First-principles data

rev-vdW-DF2//r2SCAN+rVV10 run on initially bare m-HfO₂(1̄11) after substitution of 5.3 O/nm² by 2 Cl per O removed, reaction O(surface) + 2 HCl(g) → 2 Cl(surface) + H2O(g), 1.31 nm² cell (remark: not checked against measurements; a rebuilt layer, which a real surface needn't reach) finished: average reaction energy from zero to this coverage = -0.94 eV, mean differential reaction energy over the coverage step from 3.1 per nm² to this coverage = -0.14 eV
HSE06//r2SCAN+rVV10 run on monolayer H-terminated Si(110) (one H per top Si atom) after adsorbing 1.6 HCl molecules per nm², reaction HCl(g) → HCl(surface, split or whole), 1.25 nm² cell (remark: r2SCAN+rVV10 missed its lab check on metals; a rebuilt layer, which a real surface needn't reach) finished: average reaction energy from zero to this coverage = -0.48 eV, mean differential reaction energy over the coverage step from 0.8 per nm² to this coverage = -0.77 eV
rev-vdW-DF2//r2SCAN+rVV10 run on Cl-substituted β-Si₃N₄(0001) (rearranged, initially clean, 4.0 N replaced per nm², 3 Cl per replaced N), reaction N(surface) + 3 HCl(g) → 3 Cl(surface) + NH3(g), 1.50 nm² cell (remark: not checked against measurements; a rebuilt layer, which a real surface needn't reach; its edge-sharing tetrahedra may be unusually reactive) finished: average reaction energy from zero to this coverage = -3.45 eV, mean differential reaction energy over the coverage step from 2.7 per nm² to this coverage = -0.58 eV
RPBE//r2SCAN+rVV10 run on initially bare Ge(100), with buckled dimers (p(2×2)), after adsorbing 6.3 F per nm², reaction F(g) → F(surface), 1.28 nm² cell (remark: r2SCAN+rVV10 missed its lab check on metals) finished: average reaction energy from zero to this coverage = -4.26 eV
r2SCAN+rVV10 run on initially unpassivated copper (111) surface with oxygen adsorbed to an areal density of 9.1 atoms/nm², reaction 1/2 O2(g) → O(surface), 0.66 nm² cell (remark: this method missed its lab check; a rebuilt layer, which a real surface needn't reach) finished: average reaction energy from zero to this coverage = -1.70 eV, mean differential reaction energy over the coverage step from 6.1 per nm² to this coverage = -1.55 eV
HSE06//r2SCAN+rVV10 run on initially clean, siloxane-terminated α-quartz SiO₂(0001) with 7.0 O/nm² replaced by Cl (2 Cl per O), reaction O(surface) + Cl2(g) → 2 Cl(surface) + 1/2 O2(g), 1.44 nm² cell (remark: not checked against measurements; a rebuilt layer, which a real surface needn't reach) finished: average reaction energy from zero to this coverage = 0.95 eV
rev-vdW-DF2//r2SCAN+rVV10 run on surface formed by adsorbing HCl on bare GaN(101̄0) at an areal density of 3.0 nm⁻², reaction HCl(g) → HCl(surface, split or whole), 0.99 nm² cell (remark: not checked against measurements) finished: average reaction energy from zero to this coverage = -2.95 eV, mean differential reaction energy over the coverage step from 2.0 per nm² to this coverage = -2.70 eV
rev-vdW-DF2//r2SCAN+rVV10 run on initially bare Si0.5Ge0.5(100), with buckled dimers (p(2×2)), after adsorbing 6.5 HCl per nm², reaction HCl(g) → HCl(surface, split or whole), 1.23 nm² cell (remark: r2SCAN+rVV10 missed its lab check on metals; a rebuilt layer, which a real surface needn't reach; one random arrangement of the alloy) finished: average reaction energy from zero to this coverage = -1.54 eV, mean differential reaction energy over the coverage step from 4.9 per nm² to this coverage = -0.89 eV
rev-vdW-DF2//r2SCAN+rVV10 run on initially unpassivated aluminum (100) surface with oxygen adsorbed to an areal density of 12.6 atoms/nm², reaction O(g) → O(surface), 1.27 nm² cell (remark: r2SCAN+rVV10 missed its lab check; a rebuilt layer, which a real surface needn't reach) finished: average reaction energy from zero to this coverage = -7.99 eV
r2SCAN+rVV10 run on initially bare AlN(101̄0), after replacing 6.5 N per nm² by 3 F each, reaction N(surface) + 3/2 F2(g) → 3 F(surface) + 1/2 N2(g), 0.93 nm² cell (remark: not checked against measurements; a rebuilt layer, which a real surface needn't reach) finished: average reaction energy from zero to this coverage = -12.71 eV
HSE06//r2SCAN+rVV10 run on monolayer MoS₂ with 8.6 S atoms per nm² each replaced by 2 O, reaction S(surface) + 2 H2O(g) → 2 O(surface) + H2S(g) + H2(g), 1.40 nm² cell (remark: not checked against measurements; a rebuilt layer, which a real surface needn't reach) finished: average reaction energy from zero to this coverage = 3.08 eV, mean differential reaction energy over the coverage step from 5.7 per nm² to this coverage = 3.07 eV
RPBE//r2SCAN+rVV10 run on pristine monoclinic ZrO₂(1̄11) slab after adding 3.0 HF per nm² as adsorbate, reaction HF(g) → HF(surface, split or whole), 1.33 nm² cell (remark: not checked against measurements; a rebuilt layer, which a real surface needn't reach) finished: average reaction energy from zero to this coverage = -1.27 eV, mean differential reaction energy over the coverage step from 1.5 per nm² to this coverage = -1.24 eV
rev-vdW-DF2//r2SCAN+rVV10 run on rearranged form of bare β-Ga2O3(010), after adsorbing 2.9 HF per nm², reaction HF(g) → HF(surface, split or whole), 1.37 nm² cell (remark: not checked against measurements; a rebuilt layer, which a real surface needn't reach) finished: average reaction energy from zero to this coverage = -1.92 eV, mean differential reaction energy over the coverage step from 0.7 per nm² to this coverage = -1.85 eV
RPBE//r2SCAN+rVV10 run on initially unpassivated molybdenum (100) surface with fluorine adsorbed to an areal density of 5.1 atoms/nm², reaction HF(g) → F(surface) + 1/2 H2(g), 0.79 nm² cell (remark: r2SCAN+rVV10 missed its lab check; r2SCAN+rVV10's magnetism here may be an artefact) finished: average reaction energy from zero to this coverage = -1.31 eV
rev-vdW-DF2//r2SCAN+rVV10 run on initially bare α-Al2O3(0001), after adsorbing 7.3 HF per nm², reaction HF(g) → HF(surface, split or whole), 1.37 nm² cell (remark: not checked against measurements; a rebuilt layer, which a real surface needn't reach) finished: average reaction energy from zero to this coverage = -1.93 eV, mean differential reaction energy over the coverage step from 5.1 per nm² to this coverage = -1.38 eV
RPBE//r2SCAN+rVV10 run on initially unpassivated ruthenium (101̄0) surface with oxygen adsorbed to an areal density of 4.4 atoms/nm², reaction H2O(g) → O(surface) + H2(g), 0.92 nm² cell (remark: r2SCAN+rVV10 missed its lab check; r2SCAN+rVV10's magnetism here may be an artefact) finished: average reaction energy from zero to this coverage = -0.06 eV
RPBE//r2SCAN+rVV10 run on InP(110) slab, initially bare, with F surface coverage of 4.1 atoms per square nanometre, reaction F(g) → F(surface), 1.47 nm² cell (remark: r2SCAN+rVV10 missed its lab check on metals; a rebuilt layer, which a real surface needn't reach) finished: average reaction energy from zero to this coverage = -4.01 eV
r2SCAN+rVV10 run on originally bare rutile-type TiO₂(110) slab with 1.7 O nm⁻² removed and 2 F added in place of each, reaction O(surface) + F2(g) → 2 F(surface) + 1/2 O2(g), 1.15 nm² cell (remark: not checked against measurements; a rebuilt layer, which a real surface needn't reach; sensitive to the slab's thickness) finished: average reaction energy from zero to this coverage = -5.13 eV
r2SCAN+rVV10 run on initially unpassivated nickel (100) surface with hydrogen adsorbed to an areal density of 8.3 atoms/nm², reaction H(g) → H(surface), 0.96 nm² cell (remark: this method missed its lab check) finished: average reaction energy from zero to this coverage = -2.95 eV